Calculated properties

| crystal | system | functional | mixing energy relative to isostructural TaRhTe4 and TaRhS4 sheets [meV atom⁻¹] |
|---|---|---|---|
| Ta2Rh2TeS7 | two-dimensional crystal | PET-MAD-S 1.6 (machine-learned potential) | -41.96 |